Computed values

When the reaction Mo(CH3C(O)CHC(CH2)O)* → Mo* + CH3C(O)CHC(CH2)O* on Mo(111) is calculated with harmonic transition-state theory on optB88-vdW//rev-vdW-DF2 (remark: the same calculation in rev-vdW-DF2 missed its lab check on barriers; the barrier may be far too high, as the path may not begin at the reactant's lowest pose), the log10(kf/s⁻¹) at 200 °C is 9.5, the log10(kf/s⁻¹) at 300 °C is 10.2, the log10(kf/s⁻¹) at 400 °C is 10.7 and the log10(k_rev/s⁻¹) at 300 °C, per site at unit coverages is 10.3.